Compound & Symmetry & Case & Functional & Surface energy per unit area [J m⁻²] \\
\hline
NaSr3SbO6 & R-3c & (11-20) surface & r2SCAN+rVV10 & 1.17 \\
Li10Lu10O19 (120) surface & P21/m, no. 11 & - & r²SCAN & 1.38 \\
Be2GeSiP4 (100) surface & I-42m, no. 121 & - & r2SCAN+rVV10 & 1.47 \\
YPt5Si (113) surface & P4/mmm, no. 123 & - & r²SCAN & 1.82 \\